We ran r²SCAN on an O atom (bonded to 3 Ga; 3.73 Å from the defect) at an O vacancy (charge +2; the missing O was bonded to 3 Ga; nearest metals Ga at 2.1 Å, Ga at 2.4 Å, Ga at 3.0 Å, Ga at 3.1 Å and Ga at 3.6 Å) in amorphous In-Ga-O with In:Ga = 1:5 (remark: such values missed their lab check; a learned potential made the glass; includes a lasting rearrangement of the glass) and found that its ¹⁷O C_Q is 5.01 MHz and its η (EFG) is 0.18.
When an O atom (bonded to 1 Ga and 2 Zn; 3.52 Å from the defect) at an O vacancy with one H 3.0 Å away (charge -1; as H on metal; the missing O was bonded to 2 Ga and 2 Zn; the metals nearest to the vacant site are Ga at 1.1 Å, Ga at 1.7 Å, Zn at 2.5 Å, Ga at 3.2 Å and Zn at 3.4 Å) in amorphous Ga-Zn-O with Ga:Zn = 2:1 is calculated with LAK on r²SCAN geometries (remark: such values missed their lab check; a learned potential made the glass; metals trap two of the electrons; includes a lasting rearrangement of the glass; the sign means little, as η is near 1), the ¹⁷O C_Q is 2.67 MHz.